At the HSE level, Ge₃Si₃N₈ [C2, #5] shows a calculated largest Eg near the Fermi energy of 4.292 eV and a calculated electronic gap between occupied and empty levels of 4.292 eV.

At the AM05 level, GaBAs2 [R3m] (remark: doubtful: it includes the strain energy of another functional's geometry) shows an E_f of 0.0 eV/atom.